Calculated properties

clean AlN(0001)-2×2 with Al adatoms, neutral Sb atom on N's site, 1.00 nm² cell by r2SCAN+rVV10 (remark: includes a rearrangement of the surface) => mean length of the Sb atom's bonds to the host (in the second atomic layer) 2.68 Å, mean length of the Sb atom's bonds to the host (in the fourth atomic layer) 2.46 Å